DFT results

Q: What does PET-OMat-S (machine-learned potential) give for MnFe3PtNi3 (space group P-4m2)?
A: The volume per atom is 11.2 Å³/atom.

Task: estimate the r2SCAN meta-GGA result for SnMoS4 (space group I41md).
Answer: volume per atom 21.6 Å³/atom